DFT results

Crystal	System	Theory	Remark	Reaction energy (final less initial state) [eV]
O dangling bond (backed by one Si) near the interface of SiO2 on Si(001)	3.8 Å into the amorphous SiO2 from interface 1, total charge 0, reaction: O-H → bare O + H on a nearby anion	r2SCAN	one path at one site in one model; not checked against measurements	2.28